Mg3Lu4Al [P4/mmm]
functional: DFT-PBEsol
lowest ω_opt(Γ) (< 0 if imaginary): 53.11 cm-1

ordered Ba3Mg0.5Hg0.5 [I4/mmm, tetragonal]
functional: DFT-HSE06
lowest ω_opt(Γ) (< 0 if imaginary): 26.90 cm-1

Ti3C2N [Immm]
functional: PET-OMat-S (machine-learned potential)
lowest ω_opt(Γ) (< 0 if imaginary): 256.4 cm-1

GeMg2N4Si [I-42m, tetragonal]
functional: PET-OMat-S (machine-learned potential)
lowest ω_opt(Γ) (< 0 if imaginary): 241.2 cm-1